Computed values

At the r2SCAN ΔSCF on r2SCAN+rVV10 geometries level, a C atom (in C5H5Mg; bonded to H, 2 C and Mg; one of 5 alike) of the adsorbed product of the step O-H* + MgCp2 → O-Mg(C5H5)* + CpH on hydroxyl-covered monoclinic HfO2(001) with a bridging OH density of 7.6 × 10¹⁴ cm⁻² (adsorption density 0.95 nm⁻²) (remark: its lab check passed, but had no case like this; the product may have lower forms) shows an E_B(C 1s) (adsorbate-free surface E_vac = 0, calibrated to one experimental line) of 288.83 eV.